First-principles data

Crystal & Space group & Theory & Remark & Result \\
\hline
CaLa2Te4 & I-42d & the Wannier-Mott model (on r2SCAN's masses and permittivity) & by the Wannier-Mott model & theoretical binding energy of the exciton associated with the optical gap 0.03 eV \\
LaRh3Al2 & P6/mmm & r²SCAN & - & net spin moment 0.00 μB/atom \\